Simulation summary

[PET-OMAD-S (machine-learned potential)] Ag5Pb2O6 [P-31m, No. 162], sodium substitutional on silver (Na_Ag) (3-fold site), 1 out of 10: energy of substitution = -2.27 eV
[r2SCAN meta-GGA] Hf3CN2 [P2/m, No. 10], oxygen substitutional on nitrogen (O_N) (site 1 of 3), dopant: O, 12.5%: density of states within about 0.4 eV of the Fermi energy = 0.257 states/eV per atom